Computed values

Crystal & Symmetry & Theory & Remark & Result \\
\hline
Ti7NbC8 & Fm-3m & r2SCAN & - & shear modulus 202 GPa; Young's modulus 486 GPa \\
TbTaO4 & C2/c & r2SCAN & 4f moments left out & net moment 0.0 μB per atom \\